Simulation summary

We ran DFT-r2SCAN on La5Mg6Y (space group Cmmm, no. 65) and found that its elastic constant C44 is 36.4 GPa, its elastic constant C55 is 36.8 GPa and its elastic constant C66 is 9.4 GPa.
We ran DFT-r2SCAN on YSe2 (space group P21/c) and found that its elastic constant C46 is 0.8 GPa.
When Br10NiTb6 (space group P-1, no. 2) is calculated with r2SCAN+rVV10, the elastic constant C24 is 0.3 GPa, the elastic constant C25 is -1.1 GPa, the elastic constant C26 is -9.4 GPa, the elastic constant C34 is -10.4 GPa, the elastic constant C35 is -6.0 GPa and the elastic constant C36 is 1.7 GPa.
When NaAuBr4·2H2O (space group Pnma, no. 62) is calculated with r2SCAN+rVV10, the elastic constant C11 is 31.5 GPa, the elastic constant C12 is 9.4 GPa, the elastic constant C13 is 15.2 GPa, the elastic constant C22 is 24.1 GPa, the elastic constant C23 is 10.8 GPa and the elastic constant C33 is 40.1 GPa.